Computed values

We ran r2SCAN+rVV10 on an YAg(100)/calcium sulfate (010) junction and found that its d_min (film–substrate) is 2.62 Å and its interface dipole Δ is 1.33 eV.